At the HSE level, a substitutional La impurity at the Zr site in m-zirconia (charge 0, spin 1/2, about C1 symmetry, nucleus: Zr with 7 O at 2.06 to 2.26 Å, 6.83 Å from the atom with the most spin) (remark: a lower, rearranged state exists) shows a ⁹¹Zr quadrupole coupling constant CQ of -22.2 MHz, an EFG asymmetry parameter η of 0.15 and a spin density integrated over the atom's Voronoi cell of 0.000 electrons.